Simulation summary

BaSr2RuO6 [P21/c] by r²SCAN -> total magnetic moment per atom 0.20 Bohr magnetons per atom
α-LiVO(PO4) by r2SCAN+U -> total magnetic moment per atom 0.00 Bohr magnetons per atom
Sc3I7Br [P3m1] by r2SCAN+rVV10 -> total magnetic moment per atom 0.09 Bohr magnetons per atom
V7O13 [P-1] by r2SCAN+U -> total magnetic moment per atom 0.45 Bohr magnetons per atom
MgCo2In5 [P42/m] by r²SCAN -> total magnetic moment per atom 0.12 Bohr magnetons per atom
GaCr2Te4 [Fd-3m] by r2SCAN+rVV10 -> total magnetic moment per atom 0.96 Bohr magnetons per atom
Sr2YCu2CoO7 [Ima2] by r2SCAN+U -> total magnetic moment per atom 0.00 Bohr magnetons per atom
Y3CoGa [C2/m] by r²SCAN -> total magnetic moment per atom 0.00 Bohr magnetons per atom
SrLa2As2 [P4/mbm] by r2SCAN+rVV10 -> total magnetic moment per atom 0.00 Bohr magnetons per atom
Ni9CuSn2 [P4/mmm] by r²SCAN -> total magnetic moment per atom 0.23 Bohr magnetons per atom
K3Cu2MnCl9 [P-3m1] by r2SCAN+U -> total magnetic moment per atom 0.20 Bohr magnetons per atom
Ni5InSe8 [F-43m] by r²SCAN -> total magnetic moment per atom 0.21 Bohr magnetons per atom
Tl2MoSCl5 [I4mm] by r2SCAN+U+rVV10 -> total magnetic moment per atom 0.00 Bohr magnetons per atom
Zr3Co2RhGa3 [P-62m] by r²SCAN -> total magnetic moment per atom 0.00 Bohr magnetons per atom
CuTa2F12 [P-1] by r2SCAN+rVV10 -> total magnetic moment per atom 0.07 Bohr magnetons per atom
LiLa2MnSe5 [Cmc21] by r²SCAN -> total magnetic moment per atom 0.00 Bohr magnetons per atom